Ge(100)-(2×1) with H-Ge-Ge-H surface dimers (one H per dimer atom), MoO2Cl2 adsorbed, 1.28 nm² cell, gas at 10 Pa
functional: transition-state theory on optB88-vdW//r²SCAN+rVV10
remark: not checked against measurements
log10(θ) at adsorption-desorption equilibrium for the intact molecule, 250 °C, reactions ignored: -8.2

bare Ru(0001) surface, H2 adsorbed on a full inhibitor layer of 2,2,6,6-tetramethyl-3,5-heptanedione (enol) (bound by Hthd → C11H19O2* + ½ H2; 1.9 per nm²), 1.57 nm² cell, gas at 10 Pa
functional: transition-state theory on r²SCAN+rVV10
remark: this method missed its lab check on layers' densities and losses
log10(θ) at adsorption-desorption equilibrium for the intact molecule, 250 °C, reactions ignored: -4.4

bare Cu(111) surface, bis(ethylcyclopentadienyl)ruthenium adsorbed on a full inhibitor layer of 1,2,4-triazole (bound by triazole → C2H2N3* + ½ H2; 5.4 per nm²), less one molecule per cell,, 1.48 nm² cell, gas at 10 Pa
functional: transition-state theory on rev-vdW-DF2//r²SCAN+rVV10
remark: not checked against measurements; with estimated vibrations
log10(θ) at adsorption-desorption equilibrium for the intact molecule, 250 °C, reactions ignored: -8.7

bare W(110) surface, H2 adsorbed on a full inhibitor layer of diethyl sulfide (bound by Et2S → C2H5S* + C2H5*; 2.7 per nm²), 1.48 nm² cell, gas at 10 Pa
functional: transition-state theory on r²SCAN+rVV10
remark: this method missed its lab check on layers' densities and losses; the reference surface relaxed to a lower form
log10(θ) at adsorption-desorption equilibrium for the intact molecule, 250 °C, reactions ignored: -6.2

amorphous HfO₂ with 6.7 OH per 100 Å² of surface, tris(cyclopentadienyl)lanthanum adsorbed, 1.19 nm² cell, gas at 10 Pa
functional: transition-state theory on HSE06-D3(BJ)//r²SCAN+rVV10
remark: not checked against measurements; one patch of a glass that a learned potential made
log10(θ) at adsorption-desorption equilibrium for the intact molecule, 250 °C, reactions ignored: 0.0

amorphous Al₂O₃ with 7.2 OH per 100 Å² of surface, isopropoxodimethylaluminium adsorbed on a full inhibitor layer of (dimethylamino)trimethylsilane (bound by SiMe3(NMe2) + H* → SiC3H9* + C2H7N; 2.7 per nm²), 1.11 nm² cell, gas at 10 Pa
functional: transition-state theory on ωB97M-V//r²SCAN+rVV10
remark: not checked against measurements; one patch of a glass that a learned potential made; the slab has a lower form; with estimated vibrations
log10(θ) at adsorption-desorption equilibrium for the intact molecule, 250 °C, reactions ignored: -3.8

amorphous SiO₂ with 4.1 OH per 100 Å² of surface, HfCl4 adsorbed on a full inhibitor layer of (dimethylamino)dimethyl(octyl)silane (bound by SiMe2(nOct)(NMe2) + H* → SiC10H23* + C2H7N; 2.8 per nm²), less one molecule per cell,, 1.45 nm² cell, gas at 10 Pa
functional: transition-state theory on ωB97M-V//r²SCAN+rVV10
remark: not checked against measurements; one patch of a glass that a learned potential made; the reference layer relaxed to a lower form; the slab has a lower form; with estimated vibrations
log10(θ) at adsorption-desorption equilibrium for the intact molecule, 250 °C, reactions ignored: -3.2

bare TiN(100) surface, RuO4 adsorbed on a full inhibitor layer of octylphosphonic acid (bound by OctPO3H2 → PC8H18O3* + ½ H2; 5.0 per nm²), less one molecule per cell,, 1.78 nm² cell, gas at 10 Pa
functional: transition-state theory on r²SCAN+rVV10
remark: not checked against measurements; its electronic state is in doubt; with estimated vibrations
log10(θ) at adsorption-desorption equilibrium for the intact molecule, 250 °C, reactions ignored: 0.0

a-Si₃N₄ with 4.3 F/nm² and 4.3 NH/nm², tetrakis(tert-butoxo)hafnium adsorbed, 1.16 nm² cell, gas at 10 Pa
functional: transition-state theory on HSE06-D3(BJ)//r²SCAN+rVV10
remark: not checked against measurements; crowded by its periodic images; one patch of a glass that a learned potential made; the slab has a lower form
log10(θ) at adsorption-desorption equilibrium for the intact molecule, 250 °C, reactions ignored: -4.3

amorphous MoO3 with 4.1 OH per nm² (a model of molybdenum's native oxide), carrying the product of O-H* + MoO2(acac)2 → O-MoO2(acac)* + Hacac, H2 adsorbed, 1.46 nm² cell, gas at 10 Pa
functional: transition-state theory on ωB97M-V//r²SCAN+rVV10
remark: not checked against measurements; one patch of a glass that a learned potential made; the precursor's own reaction is doubtful
log10(θ) at adsorption-desorption equilibrium for the intact molecule, 250 °C, reactions ignored: -7.0

bare (010) surface plane of NiSi (Pnma indexing, shortest cell edge along b), tetrakis(dimethylamido)hafnium adsorbed, 1.13 nm² cell, gas at 10 Pa
functional: transition-state theory on optB88-vdW//r²SCAN+rVV10
remark: not checked against measurements; crowded by its periodic images; the slab has a lower form
log10(θ) at adsorption-desorption equilibrium for the intact molecule, 250 °C, reactions ignored: 0.0

bare WC(0001), ending in W, HfCl4 adsorbed on a full inhibitor layer of aniline (bound by aniline → C6H6N* + ½ H2; 3.4 per nm²), 0.88 nm² cell, gas at 10 Pa
functional: transition-state theory on r²SCAN+rVV10
remark: not checked against measurements; the layer has a lower form; with estimated vibrations
log10(θ) at adsorption-desorption equilibrium for the intact molecule, 250 °C, reactions ignored: -5.3

amorphous WO3 with 4.1 OH per nm² (a model of tungsten's native oxide), carrying the product of O-H* + Ru(dmbd)(CO)3 → O-Ru(CO)3(dmbd·H)*, H2 adsorbed, 1.46 nm² cell, gas at 10 Pa
functional: transition-state theory on optB88-vdW//r²SCAN+rVV10
remark: not checked against measurements; one patch of a glass that a learned potential made
log10(θ) at adsorption-desorption equilibrium for the intact molecule, 250 °C, reactions ignored: -7.3

bare Mo(110), MoO2Cl2 adsorbed on a full inhibitor layer of butyltrihydroxysilane (bound by Si(nBu)(OH)3 → SiC4H11O3* + ½ H2; 5.2 per nm²), 1.54 nm² cell, gas at 10 Pa
functional: transition-state theory on rev-vdW-DF2//r²SCAN+rVV10
remark: not checked against measurements; the adsorbed precursor is ionized, so this holds only at about one per cell; the reference layer relaxed to a lower form; with estimated vibrations
log10(θ) at adsorption-desorption equilibrium for the intact molecule, 400 °C, reactions ignored: -7.2

bare Co(0001) surface, MoO2Cl2 adsorbed on a full inhibitor layer of butylphosphonic acid (bound by BuPO3H2 → PC4H10O3* + ½ H2; 5.4 per nm²), less one molecule per cell,, 1.47 nm² cell, gas at 10 Pa
functional: transition-state theory on r²SCAN+rVV10
remark: not checked against measurements; it binds more strongly between the inhibitors; rates may be too high at low temperature; with estimated vibrations
log10(θ) at adsorption-desorption equilibrium for the intact molecule, 400 °C, reactions ignored: -8.5

bare Rh(111) surface, MoCl5 adsorbed on a full inhibitor layer of aniline (bound by aniline → C6H6N* + ½ H2; 3.0 per nm²), 0.99 nm² cell, gas at 10 Pa
functional: transition-state theory on r²SCAN+rVV10
remark: not checked against measurements; each molecule is taken to wait as the bound ion; r2SCAN+rVV10's magnetism here may be an artefact; the adsorbed precursor has a lower state, perhaps behind a barrier; the adsorbed precursor is ionized, so this holds only at about one per cell; the inhibitors move aside, over an unknown barrier; with estimated vibrations
log10(θ) at adsorption-desorption equilibrium for the intact molecule, 400 °C, reactions ignored: 0.0